Computed values

With r2SCAN + a Boltzmann size-effect model, we obtain for NaCl-type ZrP ((111) single crystal, transport along [10-1], fully diffuse surface scattering (p = 0)) (remark: not checked against measurements; its bulk resistivity comes from a calculation that missed its lab check) a resistivity of a 5 nm wide square wire at 295 K of 47.5 μΩ cm, a resistivity of a 10 nm wide square wire at 295 K of 37.1 μΩ cm and a resistivity of a 20 nm wide square wire at 295 K of 32.2 μΩ cm. With scalar-relativistic Hartree-Fock, we obtain for a single gas-phase pair of neutral S and Se atoms (pair energy minus the sum of the isolated-atom energies, lowest state found) (remark: not checked against measurements) an E_int at R = 1.1 Å of 65.32 eV, an E_int at R = 1.2 Å of 41.69 eV, an E_int at R = 1.3 Å of 25.53 eV, an E_int at R = 1.4 Å of 14.75 eV, an E_int at R = 1.5 Å of 7.752 eV and an E_int at R = 1.6 Å of 3.338 eV. Calculations on the reaction MoOCl4 → MoCl4* + O* at a full inhibitor layer of butanal (bound by butanal → C4H7O* + ½ H2; 5.9 per nm²) on bare Mo(110) surface (supercell area 1.54 nm², p_gas = 10 Pa) with transition-state theory on optB88-vdW//r2SCAN+rVV10 (remark: not checked against measurements; a product has no bond to the surface, and might desorb; an unconfirmed saddle; each molecule is taken to wait as the bound ion; its electronic state is in doubt; with estimated vibrations) yield a log10 kr (reverse reaction, kr in s⁻¹) at 400 °C of -1.0. Calculations on the gas-phase reaction Sn(nPr)4 → Sn(nPr)3 + nPr with CCSD(T)//PBE0-D3(BJ) yield a bond strength as the dissociation enthalpy at T = 298 K of 284.5 kJ mol⁻¹. Calculations on a single gas-phase pair of neutral Na and Sc atoms (lowest state found, a positive value means Sc is the positive end of the dipole) with scalar-relativistic r2SCAN yield a dipole moment at R = 0.9 Å of 1.81 D, a dipole moment at R = 1 Å of 0.97 D, a dipole moment at R = 1.1 Å of 0.62 D, a dipole moment at R = 1.2 Å of 0.42 D, a dipole moment at R = 1.3 Å of -0.05 D and a dipole moment at R = 1.4 Å of 0.33 D. Calculations on a surface O atom (bonded to Al, and to Mo of the adsorbate; level with the adsorbate-free surface's top heavy atom) beside the adsorbed product of the step O-H* + MoO2Cl2 → O-MoO2Cl* + HCl on (OH + H)/AlN(10-10) (one Al-OH bond per top Al, one N-H bond per top N) (θ = 1.08 nm⁻²) with r2SCAN ΔSCF on r2SCAN+rVV10 geometries (remark: its lab check passed, but had no case like this; the surface is metastable, as it has a lower form; the product may have lower forms) yield an O 1s core-level binding energy (CLBE, from the surface's pre-adsorption vacuum level, aligned to one measured peak) of 535.89 eV. Calculations on an O atom (neighbours Ga at 1.84 Å (which has 4 O), Ga at 1.87 Å (4 O), Zn at 2.00 Å (4 O); 2.7 Å from the defect) at an O vacancy holding one H (charge -1; as H on metal; the missing O was bonded to 1 In, 1 Ga and 1 Zn; nearest metals Zn at 1.8 Å, In at 2.4 Å, Ga at 2.8 Å, In at 2.9 Å and Zn at 3.0 Å) in a-InGaZnO4 (low density, 5.53 g/cc) with HSE06 ΔSCF on r2SCAN geometries (remark: not checked against measurements; a learned potential made the glass; metals trap two of the electrons, and in HSE06 such forms are almost never as stable as charge +1; includes a lasting rearrangement of the glass; without the cell's charged background, about 0.2 eV higher per unit of positive charge) yield a core-electron binding energy shift ΔCEBE of O 1s from the O mean in the defect-free film of 0.94 eV. With binary-encounter-Bethe (BEB) theory on Hartree-Fock orbitals with an ωB97M-V threshold, we obtain for gaseous As(vinyl) (name: vinylarsenic) (remark: not checked against measurements) a rate coefficient for ionization by electron impact (Maxwell–Boltzmann distribution, k_BT_e = 2 eV) of 4.9e-16 m³/s, a rate coefficient for ionization by electron impact (Maxwell–Boltzmann distribution, k_BT_e = 3 eV) of 3.2e-15 m³/s, a rate coefficient for ionization by electron impact (Maxwell–Boltzmann distribution, k_BT_e = 5 eV) of 1.7e-14 m³/s and a rate coefficient for ionization by electron impact (Maxwell–Boltzmann distribution, k_BT_e = 10 eV) of 7.3e-14 m³/s. With HSE06, we obtain for Mg at an interstitial site in InSb-I (remark: a lower state may be missing; this method missed its lab check) a most positive thermodynamically stable charge state of 2 e and a lower end of the stable charge-state range of 0.00 e. Calculations on amorphous SiO2 with one added Sb atom (ensemble mean over amorphous models, lowest-energy site in each) with DD-PBE0 on r2SCAN geometries (remark: not checked against measurements; a learned potential made the glass) yield a (2+/3+) CTL above the VBM of 3.09 eV, a (+/2+) CTL above the VBM of 3.95 eV, a (0/+) CTL above the VBM of 5.42 eV and a (−/0) CTL above the VBM of 8.05 eV. With LC-ωPBE-D3(BJ)/SMD//B3LYP-D4, we obtain for the aqueous oxidation of the Si-H bond of Si(GeH3)2(OH)-H (a cluster model of SiGe) by peracetic acid (3 further explicit waters, etchant at 1 mol/L, multistep oxidation) (remark: this method missed its lab check) a G(reactant complex) − G(separated reactants) at 25 °C of 18.4 kJ mol⁻¹, a Gibbs free energy of the first transition state (Si-O bond formation and 2 H transfers) relative to the separated reactants at 25 °C of 66.7 kJ mol⁻¹, a relative free energy ΔG of the adduct IM1 at 25 °C (separated reactants taken as zero) of 67.7 kJ mol⁻¹, a Gibbs free energy of TS2 (2 H transfers) relative to the separated reactants at 25 °C of 66.6 kJ mol⁻¹, a Gibbs free energy change from the separated reactants to the second intermediate, an adduct, at 25 °C of 35.7 kJ mol⁻¹ and a Gibbs energy of the third transition state relative to the separated reactants (H-O forms, Si-H breaks, O-O breaks and 3 H transfers, 25 °C) of 117.1 kJ/mol. Calculations on the N_O defect in a-In-Ga-Zn-O with a cation ratio of In:Ga:Zn = 3:2:1 (O site coordinated by one Ga (1.88 Å), one Zn (1.98 Å) and two In (2.36, 2.58 Å) in the pristine host, Fermi level at CBM, relative to ½N2 and ½O2) with DD-PBE0 (remark: a learned potential made the glass; not checked against measurements, and a related check on crystals missed; a single hole may be bound too weakly; one site in one model) yield an E^f (q = 0) of 4.41 eV. Calculations on a surface Zn atom (bonded to 4 O; 1.2 Å below the adsorbate-free surface's top heavy atom; one of 3 alike) beside the adsorbed product of the step O-H* + GaMe3 → O-GaMe2* + CH4 on hydroxylated (0001) surface of wurtzite ZnO with 5.6 bridging OH groups per nm² (θ = 0.92 nm⁻²) with PBEsol ΔSCF on r2SCAN+rVV10 geometries (remark: its lab check passed, but had no case like this; the slab has an unscreened polarization field; the slab's own field lowers the top's lines by roughly 0.2 eV against the substrate's; its calibration, in a metal, may not carry over; the product may have lower forms) yield a Zn 2p3/2 core-level binding energy (CLBE, from the surface's pre-adsorption vacuum level, aligned to one measured peak) of 1024.58 eV. With r2SCAN+rVV10//rev-vdW-DF2, we obtain for the reaction NH3* + Cl* → NH2* + HCl* on Ni-terminated δ-Ni2Si(100) (axes b < a < c) (remark: not checked against measurements) a ΔE of reaction with adsorbates at infinite separation of 1.26 eV. With HSE06 on r2SCAN geometries, we obtain for an O atom (bonded to 2 In and 2 Zn at 1.99 to 2.17 Å) in amorphous 2:1:2 indium-gallium-zinc oxide (non-defective cell, melt-quench realization 2) (remark: such values missed their lab check; a learned potential made the glass) a ¹⁷O quadrupolar coupling constant C_Q of -2.18 MHz. With r2SCAN+rVV10, we obtain for HfCl4 adsorbed on a full inhibitor layer of (dimethylamino)trimethylsilane (bound by SiMe3(NMe2) + H* → SiC3H9* + C2H7N; 2.0 per nm²), less one molecule per cell, on β-Si3N4(0001) with 6.0 OH/nm² and 6.0 NH/nm² (A = 1.50 nm² per cell) (remark: the slab has a lower form) a minimum interatomic distance between Cl of the adsorbed molecule and H of the substrate surface of 2.30 Å, a minimum interatomic distance between Hf of the adsorbed molecule and O of the substrate surface of 1.96 Å, a height of the precursor Hf atom above the topmost heavy atom of the undisturbed layer of -0.3 Å and a Bader charge of the adsorbate of -0.17 e. With transition-state theory on optB88-vdW//r2SCAN+rVV10, we obtain for the reaction MoOF4 → MoOF3* + F* at a full inhibitor layer of (dimethylamino)trimethylsilane (bound by SiMe3(NMe2) + H* → SiC3H9* + C2H7N; 2.8 per nm²), less one molecule per cell, on amorphous SiO2 with 4.1 OH per nm² (1.45 nm² cell, gas at 10 Pa) (remark: not checked against measurements; an unconfirmed saddle; one patch of a glass that a learned potential made; the slab has a lower form; with estimated vibrations) a decadic logarithm of the rate coefficient in s⁻¹ for reaction out of the adsorbed state at 400 °C of 5.8. With r2SCAN+rVV10, we obtain for pyridine adsorbed on Si(100)-(2×1):H with one H per dimer atom (A = 1.18 nm² per cell) a minimum interatomic distance between N of the adsorbed molecule and Si of the substrate surface of 3.54 Å. With r2SCAN+rVV10, we obtain for monoclinic (P21/c) HfO2 with Gd on 6.25% of the cation sites and compensating vacancies on 1.56% of the O sites (clamped to the polar phase's (001) plane at -2% biaxial strain, in its own lowest orientation, one quasi-random Hf30Gd2O63 cell) an average Born effective charge of Gd of 3.94 e, an average Born effective charge of Hf of 5.12 e and an average Born effective charge of O of -2.56 e. Calculations on interstitial vanadium inside the layer in free-standing monolayer 2H-MoS2 with HSE06 yield a stable charge state at midgap Fermi level of 0.00 e, a maximum stable defect charge q_max of 1 e and a lowest accessible stable charge state q of -1 e. Calculations on interstitial H in α-Al2O3 (R-3c) (charge +1, no free-carrier scattering, 1e20 defects/cm³, 300 K, relaxation-time approximation) with r2SCAN + T-matrix and Boltzmann transport (remark: this method missed its lab check on dopants that give free carriers; the defect's scattering is probably a little low) yield a frequency below which phonons carry 50% of the heat of 4.7 THz and a phonon mean free path ℓ at which the normalised accumulated κ is 50% of 59 nm. Calculations on an O atom (neighbours Zn at 1.95 Å (which has 4 O), In at 2.18 Å (6 O), In at 2.20 Å (4 O), In at 2.23 Å (5 O); 2.85 Å from the defect) at an O vacancy holding two H (charge 0; as two H on metals; the missing O was bonded to 2 In and 2 Zn; nearest metals Zn at 1.8 Å, In at 2.2 Å, In at 2.4 Å, Zn at 3.0 Å and Ga at 3.4 Å) in amorphous 1:1:2 indium-gallium-zinc oxide with r2SCAN (remark: such values missed their lab check; a learned potential made the glass) yield a ¹⁷O quadrupolar coupling constant C_Q of 1.76 MHz and a quadrupolar asymmetry of 0.42. With one-shot HSE06 on r2SCAN+rVV10 orbitals and geometries, we obtain for a free-standing (11-20) film of 3 cation layers cut from hexagonal (P-3m1) La2O3 (indices defined for lattice constants 3.9, 3.9, 6.1 Å, nothing adsorbed) (remark: not checked against measurements; the k-mesh can miss a band edge) an ionisation energy I (mean of top and bottom faces) of 4.99 eV, an electron affinity averaged over both surfaces of 1.02 eV and a calculated energy gap (counting any surface states) of 3.97 eV. With scalar-relativistic LDA, we obtain for a single gas-phase pair of neutral Ag and W atoms (pair energy minus the sum of the isolated-atom energies, lowest state found) (remark: not checked against measurements) an E_int at R = 0.9 Å of 403.6 eV and an E_int at R = 1 Å of 245.8 eV.